Simulation summary

Calculations on the gas-phase protolysis AlH(CH3)2 + HN(CH3)2 → AlH(N(CH3)2)(CH3) + CH4 with transition-state theory with Eckart tunneling on ωB97M-V//ωB97X-D3(BJ) (remark: this method missed its lab check on rates) yield a log10 of the reaction efficiency k/k_coll at 100 °C in the high-pressure limit of -6.9, a log10 of the reaction efficiency k/k_coll at 200 °C in the high-pressure limit of -6.7, a log10 of the reaction efficiency k/k_coll at 300 °C in the high-pressure limit of -6.4 and a log10 of the reaction efficiency k/k_coll at 400 °C in the high-pressure limit of -6.2.
With HSE06 on r2SCAN geometries, we obtain for an O atom (bonded to 1 In and 2 Ga; to 2 In and 2 Ga without the defect; 2.51 Å from the defect) at an O vacancy (charge +2; the missing O was bonded to 1 In and 2 Ga; nearest metals Ga at 2.4 Å, In at 2.5 Å, Ga at 2.5 Å, In at 3.1 Å and Ga at 3.6 Å) in amorphous indium gallium oxide with an atomic In:Ga ratio of 1:2 (remark: such values missed their lab check; a learned potential made the glass; includes a lasting rearrangement of the glass) a ¹⁷O quadrupole coupling C_Q (eQV_zz/h) of 5.56 MHz.
With r2SCAN ΔSCF on r2SCAN+rVV10 geometries, we obtain for a Si atom (in C2H6ClSi; bonded to 2 C and Cl, and to O of the surface) of reacted SiMe2Cl2 (split into C2H6ClSi (on O) and Cl (on Al)) on Al₂O₃(0001) (α phase, clean surface) (adsorbed at a surface density of 0.73 × 10¹⁴ per cm²) (remark: its lab check passed, but had no case like this; other products may be lower) a binding energy E_b of the silicon 2p3/2 level with respect to the vacuum level of the surface without adsorbates (calibrated to one measured line) of 106.85 eV.
With HSE06 ΔSCF on r2SCAN+rVV10 geometries, we obtain for a surface Si atom (bonded to 5 Si; 2.3 Å below the adsorbate-free surface's top heavy atom) beside reacted AlMe3 (split into C2H6Al (on Si) and CH3 (on Si)) on bare Si(111), with adatoms and rest atoms (2×2) (adsorbed at a surface density of 0.65 × 10¹⁴ per cm²) (remark: its lab check passed, but had no case like this; the real surface's full reconstruction is left out; other products may be lower) a binding energy E_b of the silicon 2p3/2 level with respect to the vacuum level of the surface without adsorbates (calibrated to one measured line) of 104.07 eV and a Si 2p3/2 chemical shift referenced to the substrate's own Si 2p3/2 line of -0.03 eV.
Calculations on an O atom (bonded to 4 Zn; 2.92 Å from the defect) at an O vacancy holding two H (charge +2; as one H on metal and a hydroxyl; the missing O was bonded to 2 Ga and 1 Zn; nearest metals Ga at 1.8 Å, Ga at 1.9 Å, Zn at 2.6 Å, Zn at 3.2 Å and Ga at 3.4 Å) in amorphous In-Ga-Zn-O (In:Ga:Zn = 1:3:6) with DFT-r2SCAN (remark: not checked against measurements; a learned potential made the glass; without the cell's charged background, about 0.2 eV higher per unit of positive charge; with the core hole its sign may differ) yield an O 1s XPS binding energy shift (initial-state approximation) referenced to the mean of all O sites in the defect-free film of -0.01 eV and a defect-induced initial-state shift in the O 1s binding energy of the same atom of 0.17 eV.
With DFT-r2SCAN, we obtain for layered hexagonal (held flat) AlN with Zr on 6.25% of the cation sites and compensating vacancies on 2.08% of the cation sites (clamped to the wurtzite phase's (0001) plane at +2% biaxial strain, one quasi-random Al44Zr3N48 cell) (remark: not checked against measurements) a relative energy with respect to the wurtzite film of 207.7 meV per formula unit.
With TASK on r2SCAN geometries, we obtain for Mg-doped GaAlAs₂ (P-4m2, 6.25% of Al sites substituted, 6.8×10²⁰ cm⁻³) (ordered alloy, neutral dopants in a periodic supercell, undoped r2SCAN lattice parameters, without SOC) (remark: the same calculation in HSE06 missed its lab check) a calculated hole-induced band gap change in the pristine host (jellium model, equal carrier density) of 0.015 eV, a Drude effective mass of the pure host with as many valence-band holes on a homogeneous negative background of 0.481 m_e and an unscreened ħω_p (undoped host, same hole concentration in jellium) of 1.40 eV.
With DFT-r2SCAN, we obtain for a Zn atom (bonded to 5 O; 3.51 Å from the defect) at interstitial H (charge +1; as a hydroxyl; nearest metals In at 2.5 Å, Ga at 2.5 Å, In at 2.6 Å, In at 2.7 Å and Zn at 2.8 Å) in amorphous In-Ga-Zn-O (In:Ga:Zn = 3:1:2) (remark: not checked against measurements; a learned potential made the glass; without the cell's charged background, about 0.2 eV higher per unit of positive charge; with the core hole its sign may differ) a Zn 1s XPS binding energy shift (initial-state approximation) referenced to the mean of all Zn sites in the defect-free film of -0.06 eV and a defect-induced initial-state shift in the Zn 1s binding energy of the same atom of 0.08 eV.
Calculations on a w-Al₀.₆₇Sc₀.₃₃N(0001) capacitor (Mo(110) electrodes, shorted, V = 0) (8 cation planes thick, ordered alloy with zigzag chains of the rarer cation, bcc Mo strained to fit the film, abrupt single-domain model, with Ta in place of the metal of the electrode's first plane at its top interface, polarized away from the top interface, at the interface that the polarization points toward) with r2SCAN+rVV10 (remark: not checked against measurements) yield an interfacial N–Mo contact density (N in the film, Mo in the electrode) of 1.2 per nm², a shortest distance from a film nitrogen atom to an electrode molybdenum atom of 2.61 Å, an average N(film)–Mo(electrode) contact distance of 2.61 Å, an interfacial Al–Mo contact density (Al in the film, Mo in the electrode) of 19.3 per nm², a shortest distance from a film aluminum atom to an electrode molybdenum atom of 2.75 Å and an average Al(film)–Mo(electrode) contact distance of 3.00 Å.
With RPBE ΔSCF on r2SCAN+rVV10 geometries, we obtain for a surface Cu atom (bonded to 9 Cu, and to Hf of the adsorbate; level with the adsorbate-free surface's top heavy atom; one of 2 alike) beside intact adsorbed Hf(OtBu)4 on clean Cu(111) (adsorbed at a surface density of 0.67 × 10¹⁴ per cm²) (remark: its lab check passed, but had no case like this) a Cu 2p3/2 binding energy (referenced to the Fermi level, calibrated to one measured line) of 932.78 eV and a Cu 2p3/2 chemical shift referenced to the substrate's own Cu 2p3/2 line of -0.03 eV.
Calculations on the band of the antisymmetric Ru-N stretch of NH bonded to three Ru (2 modes per cell) at the reacting site after the step NH2* → NH* + H* (earlier: NH2 is adsorbed alone) on clean Ru(0001) (1.0 nm² supercell) with DFT-PBEsol (remark: not checked against measurements; the product may have lower forms) yield an out-of-plane IR intensity per cell of 0.0 km/mol.
With HSE06-D3(BJ)//r2SCAN+rVV10, we obtain for the reaction H2S(g) → SH* + H* (dissociative adsorption; SH goes to the In atom and H to the As atom) at a threefold atom at the trench's edge and the dimer atom that it bears (bare In and bare As) on clean InAs(001)-β2(2×4) (surface cell area 2.96 nm²) (remark: not checked against measurements) an E_ads before reaction (negative = bound) of -0.75 eV and an energy of reaction, from isolated reactants to product of -1.02 eV.